We ran DFT (LDA) on CoAl (cobalt aluminide) (No. 156) and found that its electronic density of states near the Fermi level (within about 0.4 eV) is 0.895 states/eV per atom, its degree of spin polarisation around EF is -28.48 % and its largest single-site spin moment (m_max) is 1.670 μB.
We ran DFT-PBEsol on Au₅Zn₂Al₂ (001) (No. 12) (5.2 Å thick) and found that its surface energy is 0.7 J/m2.